First-principles data

Compound & Symmetry & Case & Theory & Remark & Result \\
\hline
α-Ga$_{2}$O$_{3}$ (R-3c) doped with W on 6.25% of the Ga sites (2.6×10²¹ cm⁻³) & - & periodic array of neutral dopants, at the undoped r2SCAN lattice, no spin-orbit coupling & TASK on r2SCAN geometries & not checked against measurements; other states lie between the host-like edges & theoretical bandgap shift upon doping, measured between the host-like band edges 0.242 eV \\
gas-phase dissociation Ir(iPr-amd)(C2H4) → Ir(iPr-amd) + C2H4 & - & iPr-amd: N,N'-diisopropylacetamidinato & r2SCAN-D4//ωB97X-D3(BJ) & not checked against measurements & dissociation energy at 0 K 2.71 eV \\
Mo1 P1 & P$\bar{6}$m2, No. 187 & Cl bound to the P vacancy, Cl next to 6 Mo and 2 P, including the vacancy's formation, Cl taken from HCl with release of H2, removed P referred to the pure element & PBEsol on rescaled r2SCAN geometries & not checked against measurements & solution energy E$_{sol}$ excluding zero-point energy 3.99 eV; ZPE-corrected solution energy (ZPE from r2SCAN) 4.00 eV \\
interstitial Ca in amorphous Si$_{2}$N$_{2}$O & - & mean over cells' lowest sites & r2SCAN+rVV10 on r2SCAN geometries & not checked against measurements; a learned potential made the glass; the guest binds to a flaw of the glass in some cells; a charge between them is left out, as it didn't stay on the guest & transition level (0/+2) above E$_{v}$ 1.41 eV \\
alpha-Al$_{2}$O$_{3}$ & - & complex of the H interstitial and a Hf substitutional on Al, net spin 0 μB at charge +2 and 1 μB at charge +1, in a metastable form at charge +2 & DFT (r2SCAN) & one charge is never the lowest (negative U); the pair isn't bound at some charges; such values missed their lab check & structural relaxation energy of the q = +2 state from the atomic positions of the q = +1 state 4.16 eV; structural relaxation energy of the q = +1 state from the atomic positions of the q = +2 state 2.36 eV \\
HfO2 & Pca21 & Y on Hf's site, charge 0, spin 1/2, about C1 symmetry, nucleus: Hf with 7 O at 2.05 to 2.20 Å, 3.18 Å from the atom with the most spin & hybrid DFT (HSE06) & a lower, rearranged state exists; the defect's images may have set the spin's place; the electron may be partly the host's own; the isotropic part lacks core polarization & ¹⁷⁷Hf Fermi contact hyperfine interaction -7.22 MHz; ¹⁷⁷Hf anisotropic hyperfine parameter b (A∥ = a + 2b) -0.25 MHz \\
reaction Ti(cyclo[CCHCHCHCHCH])(C6H6)* → Ti(C6H6)* + cyclo[CCHCHCHCHCH]* on Si/Ti-terminated C54-TiSi2(131) (axes a < b < c) & - & - & rev-vdW-DF2 & this method puts whole depositions too far uphill & reaction energy for separately adsorbed reactants and products -0.38 eV \\
hydroxylated α-cristobalite SiO$_{2}$(101) (single silanols, 4.9 OH/nm²) & - & band of the bend of CH bonded to two C and Hf (the 5th highest in wavenumber of 5 such; 3 modes per cell) at the reacting site after the step O-Hf(C5H5)(NMe2)(OH)* + H2O → O-Hf(C5H5)(OH)2* + HNMe2 (earlier: HfCp(NMe2)3 binds at O-H and loses NMe2 as HNMe2, then H2O replaces the grafted group's NMe2 with OH, releasing HNMe2), 1.6 nm² cell & DFT-PBEsol & not checked against measurements; the product may have lower forms & per-cell infrared absorption intensity for light polarized normal to the surface 69 km/mol \\